Computed values

Within r2SCAN, wurtzite-type GaN with calcium substituted on 16.7% and hafnium on 16.7% of the cation sites (uniform switching path through layered-hexagonal, (0001) film, ε_biax = +2%, one quasirandom Ga32Ca8Hf8N48 cell) (remark: the same calculation in r2SCAN+rVV10 missed its lab check; real films switch at far lower fields) is found to have a homogeneous-switching coercive field from the path's steepest slope, forward of 21.9 MV/cm and an E_c (intrinsic, max. path slope, backward) of 21.9 MV/cm.
An O atom (bonded to 1 In and 3 Zn; to 1 In and 2 Zn without the defect; 3.88 Å from the defect) at an O vacancy (charge +2; the missing O was bonded to 1 In and 2 Zn; nearest metals Zn at 2.0 Å, Zn at 2.4 Å, In at 2.7 Å, Ga at 3.1 Å and Ga at 3.5 Å) in amorphous In-Ga-Zn oxide (In:Ga:Zn = 1:1:2) was studied in HSE06 on r2SCAN geometries (remark: such values missed their lab check; a learned potential made the glass), where its ¹⁷O quadrupole coupling C_Q (eQV_zz/h) equals -4.08 MHz.
Within r2SCAN with a full core hole, an O atom (of a hydroxyl; neighbours Zn at 2.04 Å (which has 4 O), Zn at 2.06 Å (4 O), In at 2.47 Å (6 O); H at 0.989 Å; 0.99 Å from the defect) at interstitial H (charge +1; as a hydroxyl; nearest metals Zn at 2.4 Å, Zn at 2.4 Å, Zn at 2.5 Å, In at 2.7 Å and Zn at 2.7 Å) in amorphous In-Zn mixed oxide with a molar In-to-Zn ratio of 1:5 (spectral broadening 1 eV, measured ZnO peak used as the energy calibration standard) (remark: not checked against measurements; a learned potential made the glass) is found to have an O K-edge absorption cross section at the 1st of 3 peaks of 0.96 Mb, an O K-edge XANES peak height (absolute cross section, 2nd of 3 peaks) of 1.38 Mb and a peak absorption cross section σ_peak at the oxygen K edge (3rd peak out of 3) of 0.40 Mb.
Within optB88-vdW//rev-vdW-DF2, the reaction Rh(EtCp)(cod)* → Rh(cod)* + (EtCp)* on Rh(111) precovered with 10.2 H per nm² (1.57 nm² cell, cod: 1,5-cyclooctadiene) (remark: the same calculation in rev-vdW-DF2 missed its lab check on clean surfaces' barriers; the path may rise further; only an estimate, as no saddle converged) is found to have an intrinsic activation energy of the surface step, from the adsorbed reactant of 0.52 eV.
Within DD-PBE0 on HSE06 geometries, substitutional N on the O site paired with substitutional N on the O site in rutile GeO2 (P42/mnm, No. 136) (charge +1, spin 1/2, about C1 symmetry, nucleus: Ge with 5 O at 1.86 to 1.94 Å and 1 N at 1.96 Å, 2.74 Å from the atom with the most spin) (remark: this charge is never the stable one; the isotropic part lacks core polarization) is found to have an isotropic component of the germanium-73 hyperfine tensor of -22.8 MHz and a ⁷³Ge anisotropic hf coupling A_aniso (A∥ = A_iso + 2A_aniso) of -1.36 MHz.
Within HSE06 on r2SCAN+rVV10 geometries, Ga- and P-codoped o-Hf0.5Zr0.5O2 (Pca2₁), Ga at 3.12% and P at 3.12% of the cation sublattice (unstressed, one Hf15Zr15GaPO64 SQS, +P to −P along the lowest unconstrained path located, 32 f.u. switched) is found to have a theoretical band gap E_g (at the transition state) of 5.41 eV.
Within PBE0-D3(BJ)/SMD//B3LYP-D4, the aqueous reaction S(O)2(OH)(OOH) + H16OSi10 (SMILES O[SiH]1[SiH]2[SiH2][SiH]3[SiH2][SiH]([SiH2]2)[SiH2][SiH]1[SiH2]3) → H2SO4 + H16O2Si10 (SMILES O[SiH]1O[SiH]2[SiH2][SiH]3[SiH2][SiH]([SiH2]2)[SiH2][SiH]1[SiH2]3) (1 M undissociated species in pure water, implicit solvent only) (remark: checked against only a few measurements) is found to have a free-energy change ΔG from reactants to products at 25 °C of -494.2 kJ/mol.
Within r2SCAN+rVV10, a short-circuited TiN(111)/Hf0.5Zr0.5O2(001)/TiN(111) capacitor with a polar Pca2_1 film and Ti-terminated electrodes (8 cation planes thick, ordered alloy, rock-salt TiN strained to fit the film, abrupt single-domain model, polarization counted from cubic fluorite, with 1/2 O added and 1/2 H added for each outermost cation at its top interface, polarized toward the top interface, at the interface that the polarization points away from) (remark: not checked against measurements) is found to have an interfacial separation (outermost film cations to first electrode plane) of 2.78 Å, a corrugation of the electrode plane nearest the film of 0.14 Å, a total Bader charge in the interface-side half of the electrode slab of 6.17 e/nm², a mean O Bader charge (outermost O sites of the film) of -1.40 e and a maximum height of the film's O atoms above its outermost cation plane of 1.67 Å.
Within HSE06, substitutional Mg on the In site in bixbyite In2O3 (Ia-3, No. 206) (In site, CN = 6 (O), d_avg = 2.19 Å, M = 2 μB (q = +1), 1 μB (q = 0)) (remark: the same atoms are lower as another defect) is found to have a ΔQ (+1/0) of 3.57 amu^½ Å and a largest shift in atomic position between the relaxed +1 and 0 charge states of 0.24 Å.
The etch step (*N)2SiF2 + CH3F(g) → (*N)SiF3 + *N(CH3) (CH3F breaking the Si-N back bond; once the site has reacted with 1 HF; the site also has a dative bond to *NH2) on β-Si3N4(0001) (F: 6.0 nm⁻², NH: 6.0 nm⁻²) (supercell cross-section 1.50 nm²) was studied in rev-vdW-DF2//r2SCAN+rVV10 (remark: r2SCAN+rVV10 missed its lab check on barriers), where its activation energy E_a with respect to the adsorbed reactant state equals 2.27 eV, its relative TS energy (separated reactants = 0) equals 2.02 eV, its reverse activation barrier equals 1.68 eV and its overall E_a (max. rise from any state to a later state) equals 2.27 eV.
thermal AB-cycle ALD of Al3Ti (A = Ti(CH3)Cl3, B = Al(C2H5)3) on Al-terminated Al3Ti(110) (doses: 10 Pa for 2 s then 100 Pa for 10 s, with 5 s purges) was studied in a mean-field microkinetic model on RPBE//rev-vdW-DF2 (worse than guessing on published processes) (remark: this model missed its lab check; growth from the precursor alone may be false; the model has no sink for the precursor's carbon, so any that stays limits growth; saturation is unsure, as dense layers rebuild the surface; unlimited, CVD-like growth from an endless supply of gas, off the film's composition; the precursor alone deposits more if its residues can form a compound), where its net per-cycle Al growth at 300 °C equals 3.6 atoms/nm² and its net per-cycle Ti growth at 300 °C equals 47 atoms/nm².
the second transition state in the aqueous cleavage of the Si-N bond of Si(NH2)3-NH2 (a cluster model of silicon nitride) by HF (4 further explicit waters, etchant at 1 mol/L, associative path; at this point: Si-N breaks) was studied in B3LYP-D4/C-PCM, where its Si–N(leaving group) distance equals 2.707 Å and its imaginary-mode frequency ν_i (magnitude) equals 69 cm^-1.
Within r2SCAN on HSE06 geometries, substitutional C on the O site paired with substitutional Mg on the Ga site in monoclinic Ga2O3 (charge 0, spin 1/2, on the O site with 3 Ga at a mean 1.91 Å and the Ga site with 6 O at a mean 2.00 Å, about C1 symmetry, nucleus: Ga with 6 O at 1.89 to 2.09 Å, 4.47 Å from the atom with the most spin) is found to have a ⁶⁹Ga quadrupole coupling constant of -10.6 MHz and an integrated spin magnetization in the atom's Voronoi volume of 0.002 electrons.
Substitutional W on the Hf site in ordered Hf0.5Zr0.5O2 (Pc, No. 7) (polar orthorhombic phase, Hf and Zr in alternate (001) planes, charge 0, spin 1, about C1 symmetry, nucleus: Zr with 7 O at 2.04 to 2.26 Å, 3.44 Å from the atom with the most spin) was studied in PBEsol on HSE06 geometries (remark: hardly checked against measurements for such a metal; the isotropic part is numerically unsure by about 3 MHz; the isotropic part lacks core polarization), where its ⁹¹Zr Fermi contact term A_iso equals -7.88 MHz.
Within BEEF-vdW on rescaled rev-vdW-DF2 geometries, Cl out-diffusion at the Co/Si-terminated CoSi(100) surface (Cl at 1.3 atoms/nm², initial state the most stable site 2.15–4.3 Å beneath the surface, final state the most stable surface site) (remark: not checked against measurements; metastable, as a structure with a displaced host atom lies over 1 eV lower; a lower route may have been missed; the saddle leads to a state with a displaced host atom; not the effective barrier, as the route passes a lower minimum that would trap the atom) is found to have a transition-state energy relative to the initial state, excluding zero-point energy of 0.09 eV.
Within r2SCAN, an O atom (bonded to 1 Ga and 3 Zn at 1.91 to 2.21 Å) in amorphous Ga-Zn oxide (Ga:Zn = 1:2) (defect-free, quenched sample 5) (remark: such values missed their lab check; a learned potential made the glass) is found to have a ¹⁷O quadrupole coupling C_Q (eQV_zz/h) of 3.40 MHz and an asymmetry parameter of the nuclear quadrupole interaction of 0.68.